Simulation summary

| Crystal | Space group | Method | Result |
|---|---|---|---|
| CsPTeO₅ | P1̄, No. 2 | r2SCAN | energy above hull 0.0 meV/atom; cohesive energy 4.51 eV/atom; density 4.21 g/cm³; formation energy with spin-orbit coupling -1.931 eV/atom |
| SrAcScO₄ | I4mm, No. 107 | r2SCAN | electron mass (in the ab plane) 0.51 m_e; electron mass (along c) 0.78 m_e |
| Ba8As5 | C2/m | r2SCAN+rVV10 | energy of formation -1.19 eV per atom |
| Ca₂Rh₂Ga₃Sn | Cm, No. 8 | r2SCAN | nearest neighbours (Rh–Ga) 2.54 Å; nearest neighbours (Rh–Sn) 2.67 Å; nearest neighbours (Ca–Rh) 2.85 Å |
| CaZr₄N₅ | Immm, No. 71 | r2SCAN | elastic constant (C44) 146 GPa; elastic constant (C55) 187 GPa; elastic constant (C66) 143 GPa |
| MgNiGa | Imma, No. 74 | r2SCAN | electrons per atom (filled shells, Ni 3d) 9.0; band centre from the Fermi level (filled shells, Ni 3d) -1.90 eV; electrons per atom (filled shells, Ga 4s) 1.2; band centre from the Fermi level (filled shells, Ga 4s) -7.33 eV; electrons per atom (filled shells, Ga 4p) 3.0; band centre from the Fermi level (filled shells, Ga 4p) -3.75 eV |
| FeB-type zirconium monosilicide | - | r2SCAN | mean Bader basin volume (Zr) 15.0 Å³; mean Bader basin volume (Si) 20.3 Å³ |
| RbTl2BrF2 | P21/m | r2SCAN+rVV10 | mean electron mass 0.79 electron masses |